According to DFT-r2SCAN, S on Si's site with added H near the interface of SiO2 on Si0.75Ge0.25(001) strained to Si (depth in Si0.75Ge0.25 = 3.9 Å, relative to interface 1) (remark: one site in one model; shallow levels aren't counted) has a stable charge state at the VBM of Si0.75Ge0.25 of 1 e and a stable charge state for the Fermi level at the Si0.75Ge0.25 conduction band minimum of 0.00 e.

At the HISS level, the near-interface P_Si centre in HfO2/SiO2/Si0.75Ge0.25(001) with Si0.75Ge0.25 strained to Si (2.1 Å from interface 1 into the Si0.75Ge0.25, whose upper (001) face abuts SiO2) (remark: one site in one model; shallow levels aren't counted; includes a wider rearrangement of the stack) shows a stable charge state at the VBM of Si0.75Ge0.25 of 1 e and a stable charge state for the Fermi level at the Si0.75Ge0.25 conduction band minimum of 0.00 e.

At the TASK level, N on Si's site near the interface of pseudomorphic Si0.75Ge0.25 on Si(001) (2.4 Å into the Si0.75Ge0.25 from interface 1, site bonded to 4 Si) (remark: one site in one model; shallow levels aren't counted) shows a stable charge state at the VBM of Si0.75Ge0.25 of 0.00 e and a stable charge state for the Fermi level at the Si0.75Ge0.25 conduction band minimum of -1 e.